Calculated properties

Tl2WCl4Br2 (C2/m)
functional: rev-vdW-DF2
remark: doubtful: it includes the strain energy of another functional's geometry
formation energy per atom: -0.98 eV/atom